{"compound": "Ba2O6PbZr", "space_group": "P4/mmm, tetragonal", "system": "under biaxial strain of -1% in the (110) plane", "method": "DFT (PBEsol)", "remark": "doubtful", "hole mass (harmonic mean over directions) [m_e]": 1.188}
{"compound": "Au2InSb", "space_group": "P21/m, monoclinic", "method": "DFT (PBEsol)", "remark": "doubtful: it includes the strain energy of another functional's geometry", "formation energy [eV per atom]": -0.02}